Calculated properties

Calculations on the gas-phase reaction GeH2I2 → GeHI2 + H with a collision-limit estimate on ωB97M(2)//PBE0-D3(BJ) (remark: not checked against measurements) yield a log10 of an upper bound on the high-pressure rate constant in s⁻¹ at 200 °C of -18.6, a log10 of an upper bound on the high-pressure rate constant in s⁻¹ at 300 °C of -12.4 and a log10 of an upper bound on the high-pressure rate constant in s⁻¹ at 400 °C of -8.0.
Calculations on the gas-phase reaction GaMe2(OSiH3) → GaMe(OSiH3) + Me with a collision-limit estimate on PBE0-D3(BJ) (remark: not checked against measurements) yield a log10 of an upper bound on the high-pressure rate constant in s⁻¹ at 200 °C of -15.7, a log10 of an upper bound on the high-pressure rate constant in s⁻¹ at 300 °C of -9.8 and a log10 of an upper bound on the high-pressure rate constant in s⁻¹ at 400 °C of -5.7.